Computed values

At the GGA-PBEsol level, wurtzite GaN with Mg on 12.5% of the cation sites and compensating vacancies on 4.17% of the N sites (stress-free, one quasi-random Ga42Mg6N46 cell) (remark: not checked against measurements; the gap is narrow, which makes responses unsure) shows an ε<sub>⊥</sub>^S (static, E ⊥ c) of 10.94 and a static dielectric tensor component ε<sub>33</sub> at fixed strain of 12.09.
According to DFT-LDA, wurtzite ZnO containing 66.7 at.% magnesium relative to total cations (0 GPa, Mg<sub>32</sub>Zn<sub>16</sub>O<sub>48</sub> quasirandom supercell, single configuration) (remark: not checked against measurements) has an ε<sub>⊥</sub>^S (static, E ⊥ c) of 6.37 and a static dielectric tensor component ε<sub>33</sub> at fixed strain of 7.56.
At the DFT-LDA level, wurtzite GaN containing 33.3 at.% antimony relative to total cations (0 GPa, Ga<sub>32</sub>Sb<sub>16</sub>N<sub>48</sub> quasirandom supercell, single configuration) (remark: not checked against measurements) shows an ε<sub>⊥</sub>^S (static, E ⊥ c) of 19.30 and a static dielectric tensor component ε<sub>33</sub> at fixed strain of 27.74.
According to r2SCAN+rVV10, wz-GaN:Li,Nb with 8.33% Li and 8.33% Nb as percentages of all cation sites (0 GPa, Ga<sub>40</sub>Li<sub>4</sub>Nb<sub>4</sub>N<sub>48</sub> quasirandom supercell, single configuration) (remark: not checked against measurements) has an ε<sub>⊥</sub>^S (static, E ⊥ c) of 11.14 and a static dielectric tensor component ε<sub>33</sub> at fixed strain of 16.08.
According to HSE, wurtzite ZnO with Na on 4.17% of the cation sites and B on 4.17% of the cation sites (stress-free, one quasi-random Zn44Na2B2O48 cell) (remark: not checked against measurements) has an ε<sub>⊥</sub>^S (static, E ⊥ c) of 8.61 and a static dielectric tensor component ε<sub>33</sub> at fixed strain of 9.13.
At the r²SCAN level, wurtzite-structure Al<sub>0.75</sub>Sc<sub>0.25</sub>N with 12.5% cation-site occupancy by germanium and 4.17% charge-compensating metal-site vacancies (0 GPa, Al<sub>28</sub>Sc<sub>12</sub>Ge<sub>6</sub>N<sub>48</sub> quasirandom supercell, single configuration) shows an ε<sub>⊥</sub>^S (static, E ⊥ c) of 9.55 and a static dielectric tensor component ε<sub>33</sub> at fixed strain of 15.03.
According to r2SCAN+rVV10, wurtzite Al0.75Sc0.25N with Zn on 8.33% of the cation sites and Hf on 8.33% of the cation sites (stress-free, one quasi-random Al28Sc12Hf4Zn4N48 cell) has an ε<sub>⊥</sub>^S (static, E ⊥ c) of 9.80 and a static dielectric tensor component ε<sub>33</sub> at fixed strain of 13.87.
At the r²SCAN level, wurtzite GaN containing 6.25 at.% boron relative to total cations (0 GPa, Ga<sub>45</sub>B<sub>3</sub>N<sub>48</sub> quasirandom supercell, single configuration) (remark: not checked against measurements) shows an ε<sub>⊥</sub>^S (static, E ⊥ c) of 9.78 and a static dielectric tensor component ε<sub>33</sub> at fixed strain of 10.83.
According to GGA-PBEsol, wurtzite GaN containing 8.33 at.% boron relative to total cations ((0001) film, 0% epitaxial strain, one Ga<sub>44</sub>B<sub>4</sub>N<sub>48</sub> SQS supercell) (remark: not checked against measurements) has an ε<sub>⊥</sub>^S (static, E ⊥ c) of 10.24 and a static dielectric tensor component ε<sub>33</sub> at fixed strain of 11.44.
At the r2SCAN+rVV10 level, wz-AlN:Mg,Ta with 8.33% Mg and 4.17% Ta as percentages of all cation sites (0 GPa, Al<sub>42</sub>Mg<sub>4</sub>Ta<sub>2</sub>N<sub>48</sub> quasirandom supercell, single configuration) shows an ε<sub>⊥</sub>^S (static, E ⊥ c) of 8.12 and a static dielectric tensor component ε<sub>33</sub> at fixed strain of 9.80.
At the r2SCAN+rVV10 level, wz-Al<sub>0.67</sub>Sc<sub>0.33</sub>N:Zn,Ti with 8.33% Zn and 8.33% Ti as percentages of all cation sites (0 GPa, Al<sub>24</sub>Sc<sub>16</sub>Ti<sub>4</sub>Zn<sub>4</sub>N<sub>48</sub> quasirandom supercell, single configuration) shows an ε<sub>⊥</sub>^S (static, E ⊥ c) of 10.41 and a static dielectric tensor component ε<sub>33</sub> at fixed strain of 15.93.
At the r2SCAN+rVV10 level, wz-AlN:Ga,La with 16.7% Ga and 16.7% La as percentages of all cation sites (0 GPa, Al<sub>32</sub>Ga<sub>8</sub>La<sub>8</sub>N<sub>48</sub> quasirandom supercell, single configuration) shows an ε<sub>⊥</sub>^S (static, E ⊥ c) of 11.86 and a static dielectric tensor component ε<sub>33</sub> at fixed strain of 13.53.
According to DFT-LDA, wurtzite Al0.67Sc0.33N with B on 8.33% of the cation sites ((0001) film at -1% biaxial strain, one quasi-random Al28Sc16B4N48 cell) (remark: not checked against measurements) has an ε<sub>⊥</sub>^S (static, E ⊥ c) of 10.51 and a static dielectric tensor component ε<sub>33</sub> at fixed strain of 18.33.
According to r²SCAN, wurtzite AlN containing 16.7 at.% scandium relative to total cations ((0001) film, -3% epitaxial strain, one Al<sub>40</sub>Sc<sub>8</sub>N<sub>48</sub> SQS supercell) (remark: not checked against measurements) has an ε<sub>⊥</sub>^S (static, E ⊥ c) of 8.33 and a static dielectric tensor component ε<sub>33</sub> at fixed strain of 9.92.
At the DFT-LDA level, wz-GaN:Zn,Ta with 8.33% Zn and 4.17% Ta as percentages of all cation sites (0 GPa, Ga<sub>42</sub>Zn<sub>4</sub>Ta<sub>2</sub>N<sub>48</sub> quasirandom supercell, single configuration) (remark: not checked against measurements) shows an ε<sub>⊥</sub>^S (static, E ⊥ c) of 10.29 and a static dielectric tensor component ε<sub>33</sub> at fixed strain of 11.41.
According to DFT-LDA, wurtzite GaN containing 8.33 at.% gadolinium relative to total cations ((0001) film, -2% epitaxial strain, one Ga<sub>44</sub>Gd<sub>4</sub>N<sub>48</sub> SQS supercell) (remark: not checked against measurements) has an ε<sub>⊥</sub>^S (static, E ⊥ c) of 10.00 and a static dielectric tensor component ε<sub>33</sub> at fixed strain of 11.38.
According to GGA-PBEsol, wurtzite GaN with Lu on 16.7% of the cation sites ((0001) film at 0% biaxial strain, one quasi-random Ga40Lu8N48 cell) (remark: not checked against measurements) has an ε<sub>⊥</sub>^S (static, E ⊥ c) of 10.64 and a static dielectric tensor component ε<sub>33</sub> at fixed strain of 12.34.
According to r²SCAN, wz-ZnO:Na,Ga with 16.7% Na and 16.7% Ga as percentages of all cation sites (0 GPa, Zn<sub>32</sub>Na<sub>8</sub>Ga<sub>8</sub>O<sub>48</sub> quasirandom supercell, single configuration) (remark: not checked against measurements) has an ε<sub>⊥</sub>^S (static, E ⊥ c) of 9.10 and a static dielectric tensor component ε<sub>33</sub> at fixed strain of 9.44.
According to DFT-LDA, wurtzite GaN with Mg on 16.7% of the cation sites and Si on 16.7% of the cation sites ((0001) film at -2% biaxial strain, one quasi-random Ga32Mg8Si8N48 cell) (remark: not checked against measurements) has an ε<sub>⊥</sub>^S (static, E ⊥ c) of 9.20 and a static dielectric tensor component ε<sub>33</sub> at fixed strain of 10.46.
At the HSE level, wz-GaN:Zn,Si with 8.33% Zn and 8.33% Si as percentages of all cation sites (0 GPa, Ga<sub>40</sub>Zn<sub>4</sub>Si<sub>4</sub>N<sub>48</sub> quasirandom supercell, single configuration) (remark: not checked against measurements) shows an ε<sub>⊥</sub>^S (static, E ⊥ c) of 9.52 and a static dielectric tensor component ε<sub>33</sub> at fixed strain of 10.65.
According to DFT-LDA, hexagonal wurtzite AlN with compensating cation and N vacancies at sublattice site fractions of 2.08% and 2.08% respectively (unstrained Al<sub>47</sub>N<sub>47</sub> supercell) has an ε<sub>⊥</sub>^S (static, E ⊥ c) of 8.21 and a static dielectric tensor component ε<sub>33</sub> at fixed strain of 10.35.
According to GGA-PBEsol, O-doped wurtzite AlN with O on 6.25% of anion sites and charge-compensating vacancies on 2.08% of cation sites ((0001) thin film biaxially strained by +3%, Al<sub>47</sub>N<sub>45</sub>O<sub>3</sub> simulation cell) (remark: not checked against measurements) has an ε<sub>⊥</sub>^S (static, E ⊥ c) of 8.56 and a static dielectric tensor component ε<sub>33</sub> at fixed strain of 11.24.
At the GGA-PBEsol level, wurtzite AlN containing 41.7 at.% scandium relative to total cations ((0001) film, -3% epitaxial strain, one Al<sub>28</sub>Sc<sub>20</sub>N<sub>48</sub> SQS supercell) (remark: not checked against measurements) shows an ε<sub>⊥</sub>^S (static, E ⊥ c) of 10.14 and a static dielectric tensor component ε<sub>33</sub> at fixed strain of 12.60.
According to r2SCAN+rVV10, wz-AlN:Ca,Si with 12.5% Ca and 12.5% Si as percentages of all cation sites (0 GPa, Al<sub>36</sub>Ca<sub>6</sub>Si<sub>6</sub>N<sub>48</sub> quasirandom supercell, single configuration) has an ε<sub>⊥</sub>^S (static, E ⊥ c) of 8.81 and a static dielectric tensor component ε<sub>33</sub> at fixed strain of 9.89.
At the GGA-PBEsol level, wurtzite Zn0.67Mg0.33O with S on 2.08% of the anion sites (stress-free, one quasi-random Zn32Mg16O47S cell) (remark: not checked against measurements) shows an ε<sub>⊥</sub>^S (static, E ⊥ c) of 8.07 and a static dielectric tensor component ε<sub>33</sub> at fixed strain of 9.14.
At the HSE level, wurtzite Ga<sub>0.75</sub>Sc<sub>0.25</sub>N containing 8.33 at.% aluminum relative to total cations (0 GPa, Ga<sub>32</sub>Sc<sub>12</sub>Al<sub>4</sub>N<sub>48</sub> quasirandom supercell, single configuration) (remark: not checked against measurements) shows an ε<sub>⊥</sub>^S (static, E ⊥ c) of 9.92 and a static dielectric tensor component ε<sub>33</sub> at fixed strain of 12.09.
At the DFT-LDA level, wurtzite GaN containing 33.3 at.% lutetium relative to total cations ((0001) film, +3% epitaxial strain, one Ga<sub>32</sub>Lu<sub>16</sub>N<sub>48</sub> SQS supercell) (remark: not checked against measurements) shows an ε<sub>⊥</sub>^S (static, E ⊥ c) of 11.58 and a static dielectric tensor component ε<sub>33</sub> at fixed strain of 15.80.
At the DFT-LDA level, Mg-doped wurtzite AlN with 6.25% cation substitution and compensating N vacancies on 2.08% of N sites (0 GPa, Al<sub>45</sub>Mg<sub>3</sub>N<sub>47</sub> quasirandom supercell, single configuration) shows an ε<sub>⊥</sub>^S (static, E ⊥ c) of 8.24 and a static dielectric tensor component ε<sub>33</sub> at fixed strain of 9.80.
At the r²SCAN level, wurtzite-structure AlN with 12.5% cation-site occupancy by hafnium and 4.17% charge-compensating metal-site vacancies (0 GPa, Al<sub>40</sub>Hf<sub>6</sub>N<sub>48</sub> quasirandom supercell, single configuration) shows an ε<sub>⊥</sub>^S (static, E ⊥ c) of 8.53 and a static dielectric tensor component ε<sub>33</sub> at fixed strain of 12.77.
According to GGA-PBEsol, wurtzite Al<sub>0.75</sub>Sc<sub>0.25</sub>N containing 16.7 at.% yttrium relative to total cations ((0001) film, +2% epitaxial strain, one Al<sub>28</sub>Sc<sub>12</sub>Y<sub>8</sub>N<sub>48</sub> SQS supercell) (remark: not checked against measurements) has an ε<sub>⊥</sub>^S (static, E ⊥ c) of 11.21 and a static dielectric tensor component ε<sub>33</sub> at fixed strain of 17.71.
According to r²SCAN, wz-GaN:Zn,Hf with 8.33% Zn and 8.33% Hf as percentages of all cation sites ((0001) film, -2% epitaxial strain, one Ga<sub>40</sub>Zn<sub>4</sub>Hf<sub>4</sub>N<sub>48</sub> SQS supercell) (remark: not checked against measurements) has an ε<sub>⊥</sub>^S (static, E ⊥ c) of 9.72 and a static dielectric tensor component ε<sub>33</sub> at fixed strain of 11.70.
At the HSE level, wurtzite-structure ZnO with 4.17% cation-site occupancy by hafnium and 4.17% charge-compensating metal-site vacancies (0 GPa, Zn<sub>44</sub>Hf<sub>2</sub>O<sub>48</sub> quasirandom supercell, single configuration) (remark: not checked against measurements) shows an ε<sub>⊥</sub>^S (static, E ⊥ c) of 8.46 and a static dielectric tensor component ε<sub>33</sub> at fixed strain of 10.40.